Simulation summary

| Formula | Case | Functional | Remark | Interlayer shear mode frequency in the rigid-layer approximation [1/cm] | Layer-breathing phonon frequency with the layers treated as rigid [1/cm] |
|---|---|---|---|---|---|
| bilayer of α-In2Se3-type Ga2Se3 (fourfold side up) on α-In2Se3-type Ga2Se3 (fourfold side down) in AbBcA BcAaB stacking | sites lettered from the bottom, anions in capitals | rev-vdW-DF2 | not checked against measurements | 14.9 | 22.6 |
| antiparallel bilayer of WS2 in AbA BaB stacking | sites lettered from the bottom, anions in capitals | rev-vdW-DF2 | not checked against measurements | 18.0 | 31.3 |
| bilayer of α-In2Se3 (fourfold side up) on α-In2Se3 (fourfold side down) in AbBcA BcAaB stacking | sites lettered from the bottom, anions in capitals | rev-vdW-DF2 | not checked against measurements | 15.1 | 21.3 |
| antiparallel bilayer of GaS in AbbA BaaB stacking | sites lettered from the bottom, anions in capitals | optB86b-vdW | not checked against measurements | 15.6 | 31.4 |
| antiparallel bilayer of H-MoTe2 in AbA BaB stacking | sites lettered from the bottom, anions in capitals | rev-vdW-DF2 | not checked against measurements | 18.0 | 26.5 |